First-principles data

tetragonal lanthanum silicide La5Si3(001) surface [I4/mcm, tetragonal] by DFT-PBE => surface energy per unit area 0.72 J/m2
orthorhombic AlSbO4(011) surface [P2_12_12, orthorhombic] by r²SCAN+rVV10 => surface energy per unit area 1.78 J/m2
hexagonal Hf2IrPt4Au intermetallic [P-62m, hexagonal], (11-20) surface by DFT-r2SCAN => surface energy per unit area 1.87 J/m2
Ca2Pd3Ge [R-3m], (0001) surface by r²SCAN+rVV10 => surface energy per unit area 1.20 J/m2
tetragonal ZrPt5Al2 intermetallic [P4/mmm, tetragonal], (111) surface by DFT-r2SCAN => surface energy per unit area 1.75 J/m2
hexagonal palladium tungsten sulfide PdWS2(10-10) surface [P6_3mc, hexagonal] by r²SCAN+rVV10 => surface energy per unit area 1.53 J/m2
cubic BaSrPdAg intermetallic [F-43m, cubic], (111) surface by r²SCAN+rVV10 => surface energy per unit area 0.67 J/m2
monoclinic rubidium tin oxide Rb2SnO2(010) surface [P2_1/c, monoclinic] by r²SCAN+rVV10 => surface energy per unit area 0.22 J/m2
tetragonal Ba2Ir3PtSn4 intermetallic [P4/nmm, tetragonal], (001) surface, alternate slab termination by DFT-PBE => surface energy per unit area 0.86 J/m2
cubic Li2AuSn intermetallic [F-43m, cubic], (210) surface by DFT-PBE => surface energy per unit area 0.76 J/m2
orthorhombic RbLaPt4 intermetallic [Pmma, orthorhombic], (001) surface, alternate slab termination by r²SCAN+rVV10 => surface energy per unit area 1.04 J/m2
tetragonal Hf2P3Se(001) surface [P4/nmm, tetragonal] by r²SCAN+rVV10 => surface energy per unit area 0.22 J/m2